First-principles data

Cd2HgZn3Se6 (P3m1)
functional: r2SCAN
volume: 25.8 Å³ per atom

GaAl3As2PSb (Pm)
functional: HSE06
mean distance from As to its 4 nearest neighbours: 2.481 Å
mean distance from P to its 4 nearest neighbours: 2.423 Å